DFT results

Task: estimate the r2SCAN+rVV10 result for SbB2N3 (P-3m1, #164).
Answer: calculated lowest direct bandgap 1.746 eV

Q: What does r2SCAN+rVV10 give for HfZr2SiO8 (Amm2)?
A: The calculated lowest direct bandgap is 4.173 eV.

Task: estimate the HSE06@PBE result for Ga2CS (P3m1, #156) (+1% biaxial strain parallel to (0001)).
Answer: calculated lowest direct bandgap 1.828 eV

Task: estimate the HSEsol result for a 2D form of ScInS3.
Answer: calculated lowest direct bandgap 1.660 eV

Task: estimate the PBE+rVV10L result for W2MoO9 (Cmmm).
Answer: calculated lowest direct bandgap 0.946 eV

Task: estimate the HSE06@PBE result for Mo3WSeTe7 (P3m1, #156).
Answer: calculated lowest direct bandgap 1.140 eV

Q: What does GW (G0W0 from PBE) give for anatase TiO2 (+2% (001) biaxial strain, out-of-plane dimension fixed)?
A: The calculated lowest direct bandgap is 3.748 eV.
As measured, unstrained TiO2 (anatase, I41/amd) has a smallest direct gap of 3.5 eV.

Task: estimate the DFT (LDA) result for ZrPtS4 (P2/m) (-1.5% uniaxial strain along [010]).
Answer: calculated lowest direct bandgap 0.647 eV

Q: What does DFT-HSE06 give for AgInCl4 (C2/m) (-1.5% biaxial strain in the (100) plane)?
A: The calculated lowest direct bandgap is 2.808 eV.

Q: What does DFT-HSE06 give for a 2D form of SnZrSe4?
A: The calculated lowest direct bandgap is 0.986 eV.

Q: What does DFT-PBEsol give for BeCdSeTe (P3m1, #156)?
A: The calculated lowest direct bandgap is 0.461 eV.

Task: estimate the B3LYP result for ordered In0.25Al0.75As (Pm, #6) (lattice fixed to that of GaAl3As4).
Answer: calculated lowest direct bandgap 2.583 eV